{"compound": "LiLuF4", "space_group": "I4_1/a, No. 88", "method": "r²SCAN", "E_form [eV per atom]": -4.01}
{"compound": "SnP3", "space_group": "R-3m", "method": "r²SCAN", "E_form [eV per atom]": -0.03}
{"compound": "Ra2SrHf3O9", "space_group": "Fmmm, No. 69", "method": "r²SCAN", "E_form [eV per atom]": -3.58}
{"compound": "Li2LaPd", "space_group": "Cmcm, No. 63", "method": "r²SCAN", "E_form [eV per atom]": -0.34}
{"compound": "MoSiP", "space_group": "C2/m, No. 12", "method": "r²SCAN", "E_form [eV per atom]": -0.35}
{"compound": "B2 LaMg", "space_group": "Pm-3m, No. 221", "method": "r²SCAN", "E_form [eV per atom]": -0.13, "experiment": "formation enthalpy = -24.3 kJ/mol (298 K)"}
{"compound": "NaPd2", "space_group": "Fd-3m", "method": "r²SCAN", "E_form [eV per atom]": -0.18}
{"compound": "PbHgI4", "space_group": "C2/m, No. 12", "method": "rev-vdW-DF2", "E_form [eV per atom]": -0.41}